{"compound": "a free-standing (101) film of 8 cation layers cut from polar orthorhombic (Pca21) ZrO2", "system": "polar axis c, with 1 × (F⁻ added on the positive face and H⁺ added on the negative face) per 37 Å² cell", "method": "HSE06 on r2SCAN+rVV10 geometries", "remark": "this method missed its lab check; sensitive to the arrangement of H; the k-mesh can miss a band edge", "bulk-based ionization potential (IP) of the positive polar face [eV]": 7.57, "bulk-based ionization potential (IP) of the negative polar face [eV]": 6.82}
{"compound": "vacuum-separated Hf0.5Zr0.5O2 (100) slab containing 12 cation planes and constructed from the tetragonal structure (space group P42/nmc)", "system": "indexed on a 3.6 × 3.6 × 5.2 Å cell, Hf and Zr in alternate planes, bare", "method": "r2SCAN+rVV10", "remark": "the same calculation in HSE06 missed its lab check; it may have no barrier to the lower form; only metastable; the k-mesh can miss a band edge", "IP (bulk VBM, higher-vacuum-level side) [eV]": 7.05, "bulk-based ionization potential (IP) of the surface with lower E_vac [eV]": 6.21}